formula & symmetry & case & theory & ΔE$_{f}$ [eV per atom] \\
\hline
LiNbSeS & P6$_{3}$mc & - & r2SCAN+rVV10 & -1.38 \\
Ti2Fe3Al & P63/mmc & - & DFT-r2SCAN & -0.31 \\
Ag$_{9}$Au$_{17}$Bi & Imm2 & - & DFT-PBEsol & -0.03 \\
PdB$_{2}$O$_{4}$ & I$\bar{4}$2d & - & r2SCAN+rVV10 & -2.03 \\
LiBiS$_{2}$ & Fd$\bar{3}$m & - & r2SCAN+rVV10 & -0.87 \\
CsBaTa$_{3}$Ru$_{8}$In$_{2}$Sn$_{5}$ & Pmm2 & - & r2SCAN+rVV10 & -0.34 \\
Ti16Ge8O47Se & P1 & no spin & DFT-HSE06 & -2.60 \\
Cu2Zn3SiS6 & C2 & - & DFT-HSE06 & -0.77 \\
HfV$_{3}$O$_{6}$ & R3 & - & DFT-r2SCAN & -2.89 \\
ZnGaO(BO3) & Pnma & - & DFT-r2SCAN & -2.13 \\
MoPoTe & P6$_{3}$mc & - & optB86b-vdW & -0.10 \\
SrFe$_{7}$Sc$_{15}$InS$_{32}$ & Cm & - & DFT-r2SCAN & -1.69 \\
Rb$_{12}$HgU$_{5}$Br$_{36}$ & P$\bar{1}$ & - & r2SCAN+U & -1.72 \\
V48Ga15BC16 & Amm2 & no spin & DFT-r2SCAN & -0.49 \\
Sm$_{4}$RhSn$_{4}$ & Pnma & - & DFT-r2SCAN & -0.82 \\
W3TeS5 & C2/m & - & r2SCAN+rVV10 & -0.76 \\
MgPt$_{2}$Sn$_{3}$ & P4$_{2}$/mcm & - & DFT-r2SCAN & -0.58 \\
Mg$_{7}$Be$_{15}$In$_{2}$Te$_{24}$ & P1 & - & DFT-r2SCAN & -0.55 \\
ScHfTaO$_{6}$ & P4$_{2}$nm & - & DFT-HSE06 & -3.41 \\
sodium germanate & Cmc2$_{1}$ & - & r2SCAN+rVV10 & -1.98 \\
YAlC & Cmcm & - & DFT-r2SCAN & -0.51 \\
KLaCo$_{3}$Ge$_{3}$ & P4/nmm & - & r2SCAN+rVV10 & -0.34 \\
La$_{3}$ScZrN$_{5}$ & P2/m & - & DFT-r2SCAN & -1.66 \\
TiV$_{4}$W$_{8}$Hg$_{2}$ & C2/m & - & DFT-PBEsol & -0.07 \\